Computed values

1. clean 2×1-reconstructed Si(001) surface, band of the symmetric B-H stretch of BH2 bonded to Si (one mode per cell) at the reacting site after the step BH3(g) → BH2* + H* (at the two atoms of one dimer (bare Si and bare Si)), in-plane cell area of 2.4 nm²: rev-vdW-DF2 (remark: the product may have lower forms) band position (harmonic approximation) 2501 cm-1
2. (0001) surface of β-Si3N4 bearing 6.0 NH2 and 6.0 NH per square nanometer, band of the C-H stretch of CH3 bonded to N (the higher in wavenumber of 2 such; 2 modes per cell) at the reacting site after the step N-H* + SiMe3(NMe2) → N-SiMe2(NMe2)* + CH4, in-plane cell area of 1.5 nm²: PBEsol (remark: such values missed their lab check in r2SCAN+rVV10; the product may have lower forms) mean harmonic wavenumber weighted by IR intensity 2910 cm-1
3. α-cristobalite SiO2(101) with 4.9 single silanols per nm², band of the Si-O stretch of OH bonded to Si (mixed with the motion of the slab's own bonds; bend of OH bonded to Si; 3 modes per cell) at the reacting site after the step Hf-O-H* + HfCl4 → Hf-O-HfCl3* + HCl (earlier: HfCl4 binds at O-H and loses Cl as HCl, then H2O replaces the grafted group's Cl with OH, releasing HCl (three times)), 1.6 nm² cell: PBEsol (remark: such values missed their lab check in r2SCAN+rVV10; the product may have lower forms) mean harmonic wavenumber weighted by IR intensity 960 cm-1
4. monoclinic HfO2 in P21/c, C on O's site next to Ca on Hf's site, charge +2, at a 3-fold site of O, C1 symmetry, local vibrational mode: the 2nd highest of 2, mainly a stretch of O-C: PBEsol at r2SCAN's lattice (remark: its lab check passed, but had no case like this) harmonic wavenumber ν̃ 1129 cm-1